DFT results

We ran mTASK on Na2Ti6O13 (C2/m) (on the r2SCAN structure) and found that its computed minimum direct band gap is 4.14 eV. In experiments on it, the band gap is 3.5 eV (powder). We ran CAM-B3LYP on Ba6Al4(B6O13)(B6O14)(BO3)2 (P-1) (structure from r2SCAN relaxation) and found that its computed minimum direct band gap is 9.40 eV.